Computed values

| formula | symmetry | case | theory | remark | no. of unpaired electrons for defect charge 0 | no. of unpaired electrons for defect charge -1 |
|---|---|---|---|---|---|---|
| TiNaCsO3 | Cmcm, no. 63 | sodium vacancy | r2SCAN with HSE06 band edges | further charges may be stable | 1 | 0.00 |